1. clean TiN(100), reaction butanal → C4H7O* + H* (by C-H scission, with the H going to the surface's N), slab cell with a surface area of 1.16 nm²: RPBE//r2SCAN+rVV10 (remark: r2SCAN+rVV10 missed its lab check on barriers; the path was followed in a higher electronic state) reaction barrier from the adsorbed state 1.23 eV, saddle-point energy relative to the isolated reactants 1.08 eV